Calculated properties

We ran HSE06 (on a learned potential's structures, which DFT didn't relax again where its forces were small, with any size correction from that potential's own relaxations, and in HSE06's lattice) on Ba2Fe2O5 (barium iron oxide) (space group P4/mmm, tetragonal) and found that its lowest barrier to long-range interstitial H migration with the HSE06 hybrid functional is 0.54 eV.

We ran DFT (r2SCAN) on Sc3GeSe2 (space group Immm, orthorhombic) and found that its net magnetic moment μ is 0.00 Bohr magnetons per atom.

We ran DFT (r2SCAN) on the (331) surface of PtSi2 (space group Fm-3m) and found that its surface energy is 0.95 J/m2.

We ran DFT (r2SCAN) on CaLu2ZrSeS5 (space group Cm, monoclinic) and found that its enthalpy of formation is -2.17 eV atom⁻¹.

We ran DFT (r2SCAN) on the (100) facet of TiO2 (titanium oxide) (space group Pnnm, orthorhombic) and found that its surface energy is 0.40 J/m2. In the lab, TiO2 (rutile, P42/mnm) shows a mean surface energy of 2.2 J/m² (surface enthalpy).

We ran PET-MAD corrected by r2SCAN, by classical dynamics at 300 K on Y2Pt5Ga4 (space group P-3m1) (temperature: 1200) and found that its linear CTE at 300 K (MD, DFT-corrected potential) is 11.7 ×10⁻⁶ K⁻¹.

We ran hybrid DFT (HSE06) on wurtzite-derived Mg2SbN3 (space group Cmc21) and found that its theoretical minimum vertical gap between the valence and conduction bands is 2.73 eV and its theoretical band-gap energy (incl. SOC) is 2.73 eV.

When Mo2CoAs3 (space group P21/m) is calculated with DFT (r2SCAN), the largest atomic magnetic moment is 1.41 Bohr magnetons, the saturation magnetisation μ_0M_s is 0.00 T, the magnitude of the spin polarisation P at the Fermi energy is 0.00 % and the min(E_non-FM) − E_FM is -25 meV per magnetic atom.

We ran DFT (r2SCAN) on the (001) facet of Mg6TiO8 (magnesium titanium oxide) (space group C2, monoclinic) and found that its surface energy is 1.56 J/m2.

When BaBiTe2F (space group P21/m, monoclinic) is calculated with vdW-DF3-opt2, the enthalpy of formation is -1.65 eV atom⁻¹.

When LiBaInS3 (lithium barium indium sulfide) (space group Imm2, orthorhombic) is calculated with r2SCAN+rVV10, the enthalpy of formation is -1.53 eV atom⁻¹.

When CrB-type SrGe is calculated with DFT (r2SCAN), the B_0 is 42 GPa.

When Y2Mn2O7 (yttrium manganese oxide) (space group Fd-3m, cubic) is calculated with r2SCAN+U, the enthalpy of formation is -2.91 eV atom⁻¹.

When Pd12Tl4B (palladium thallium boride) (space group Cmmm, orthorhombic) is calculated with DFT (r2SCAN), the enthalpy of formation is -0.28 eV atom⁻¹.

We ran r2SCAN+U+rVV10 on Cu3TiO4 (copper titanium oxide) (space group P2/m, monoclinic) and found that its B_0 is 148 GPa.

We ran DFT (r2SCAN) on the (20-25) facet of Zr2TaRe3 intermetallic (space group R-3m, rhombohedral) and found that its surface energy is 3.03 J/m2.

When LiGdSiO4 (space group P4122, tetragonal) is calculated with DFT (r2SCAN) (remark: the magnetic order is undecided), the net magnetic moment μ is 0.00 Bohr magnetons per atom.

When In2P3N7 (space group Cmc21) is calculated with DFT (r2SCAN), the B_0 is 116 GPa.

When the (121) facet of Rb4NaVWO4F8 (space group Pmm2, orthorhombic) is calculated with r2SCAN+rVV10, the surface energy is 0.39 J/m2.

We ran DFT (r2SCAN) on Ti2PdPb intermetallic (space group P4/nmm, tetragonal) and found that its enthalpy of formation is -0.24 eV atom⁻¹.

When Ba3MgNb32O56 (barium magnesium niobium oxide) (space group Pm, monoclinic) is calculated with DFT (r2SCAN), the V/N is 12.5 Å³ per atom.

We ran hybrid DFT (HSE06) on AsP3 (space group Pm) and found that its theoretical minimum vertical gap between the valence and conduction bands is 0.37 eV and its theoretical band-gap energy (incl. SOC) is 0.15 eV.

When the (221) surface of Ac3GaO (space group Pm-3m) is calculated with DFT (r2SCAN), the surface energy is 0.67 J/m2.

We ran DFT (r2SCAN) on Sr2OsO6 (space group P42/mnm) and found that its enthalpy of formation is -2.01 eV atom⁻¹.